Simulation summary

Within HSE06, PdPt2Cu in P4/mmm, no. 123 (remark: doubtful) is found to have a DOS near E_F (about ±0.4 eV) of 0.603 states/eV per atom and an enthalpy of mixing ΔH_mix from the Pm-3m end members Pd3Cu and Pt3Cu of 7.464 meV per atom. NaLiScMnSe4 in P2/m, no. 10 was studied in LDA, where its DOS near E_F (about ±0.4 eV) equals 0.242 states/eV per atom, its degree of spin polarisation around E_F equals 82.20 % and its maximum local spin moment equals 3.673 μ_B. Within PBEsol, Ti2SiGe in Pm is found to have a DOS near E_F (about ±0.4 eV) of 0.477 states/eV per atom, a largest normal-mode wavenumber at the simulation cell's Brillouin-zone center of 417.0 cm⁻¹ and an enthalpy of mixing ΔH_mix from the Cmcm end members TiSi and TiGe of 10.86 meV per atom. Within LDA, Mg4Mn4Sn3Ge in I4mm, no. 107 is found to have a DOS near E_F (about ±0.4 eV) of 0.752 states/eV per atom, a degree of spin polarisation around E_F of -24.30 % and a maximum local spin moment of 3.314 μ_B. WHfMo2S8 in P-6m2 was studied in vdW-DF-cx, where its DOS near E_F (about ±0.4 eV) equals 0.113 states/eV per atom. Within SOGGA11, Sc6Ni2PdZn3 in Cmmm, no. 65 is found to have a DOS near E_F (about ±0.4 eV) of 0.740 states/eV per atom and an enthalpy of mixing ΔH_mix from the P4/mmm end members Sc2NiZn and Sc2PdZn of 1.920 meV per atom. Within r2SCAN+SOC, Ca2Hf3ZrIr4 in C222 is found to have a DOS near E_F (about ±0.4 eV) of 0.576 states/eV per atom and an enthalpy of mixing ΔH_mix from the I4/mmm end members CaHf2Ir2 and CaZr2Ir2 of 0.940 meV per atom. ZrNbAl in I4/mmm, no. 139 was studied in r2SCAN, where its DOS near E_F (about ±0.4 eV) equals 0.785 states/eV per atom and its largest normal-mode wavenumber at the simulation cell's Brillouin-zone center equals 333.4 cm⁻¹. WTiZrSnS8 in P-1 was studied in GFN1-xTB (tight binding), where its DOS near E_F (about ±0.4 eV) equals 0.607 states/eV per atom. Within GFN1-xTB (tight binding), ordered Sn0.25Ge1.75C in P3m1, no. 156 is found to have a DOS near E_F (about ±0.4 eV) of 0.142 states/eV per atom. Pd2CuAgSn8 in I4/mmm, no. 139 was studied in PBEsol, where its DOS near E_F (about ±0.4 eV) equals 0.418 states/eV per atom, its largest normal-mode wavenumber at the simulation cell's Brillouin-zone center equals 159.0 cm⁻¹ and its enthalpy of mixing ΔH_mix from the P4/mmm end members PdAgSn4 and PdCuSn4 equals 0.429 meV per atom. Within PBEsol, Hf2ZrTiN2 in Amm2, no. 38 is found to have a DOS near E_F (about ±0.4 eV) of 0.474 states/eV per atom. Zr3C2As in P6_3/mmc, no. 194 was studied in LDA, where its DOS near E_F (about ±0.4 eV) equals 0.353 states/eV per atom. TiAg3 in P6_3/mmc, no. 194 was studied in PBEsol+SOC, where its DOS near E_F (about ±0.4 eV) equals 0.992 states/eV per atom, its maximum local spin moment equals 0.760 μ_B and its maximum absolute m_orb over all atomic sites equals 0.008 μ_B. PdNi2Zn3 in P4/mmm, no. 123 was studied in AM05, where its DOS near E_F (about ±0.4 eV) equals 0.375 states/eV per atom. Within WC, Ag2CuAl9 in P-3m1, no. 164 (remark: doubtful) is found to have a DOS near E_F (about ±0.4 eV) of 0.321 states/eV per atom. Within r2SCAN+rVV10, Fe2NiZnN in P4/mmm, no. 123 is found to have a DOS near E_F (about ±0.4 eV) of 0.513 states/eV per atom, a degree of spin polarisation around E_F of -56.27 % and a maximum local spin moment of 2.447 μ_B. MoSnS3Se in C2/m (on the lattice of ZrSnS3Se) was studied in mBEEF, where its DOS near E_F (about ±0.4 eV) equals 0.537 states/eV per atom. Within r2SCAN, Ca4Cu4SbAs3 in I4mm, no. 107 (at 5 GPa) is found to have a DOS near E_F (about ±0.4 eV) of 0.092 states/eV per atom. Fe2Ta2Te5Se in Pm was studied in HSE06+D3(BJ), where its DOS near E_F (about ±0.4 eV) equals 0.160 states/eV per atom, its degree of spin polarisation around E_F equals -4.36 %, its maximum local spin moment equals 3.125 μ_B and its enthalpy of mixing ΔH_mix from the P21/m end members FeTaTe3 and FeTaSe3 equals 1.123 meV per atom. HfV2Al2In2 in Imm2, no. 44 was studied in LAK, where its DOS near E_F (about ±0.4 eV) equals 0.516 states/eV per atom. In2Ge2Ga2Te3Se3 in Amm2, no. 38 was studied in r2SCAN, where its DOS near E_F (about ±0.4 eV) equals 0.305 states/eV per atom and its largest normal-mode wavenumber at the simulation cell's Brillouin-zone center equals 191.5 cm⁻¹. Within TM, Ni5AuSn6 in R-3, no. 148 is found to have a DOS near E_F (about ±0.4 eV) of 0.467 states/eV per atom. Within optPBE-vdW, ordered Ta0.5Nb0.5S in P-31m, no. 162 is found to have a DOS near E_F (about ±0.4 eV) of 0.628 states/eV per atom, a largest normal-mode wavenumber at the simulation cell's Brillouin-zone center of 364.9 cm⁻¹ and an enthalpy of mixing ΔH_mix from the P63/mmc end members NbS and TaS of -3.768 meV per atom.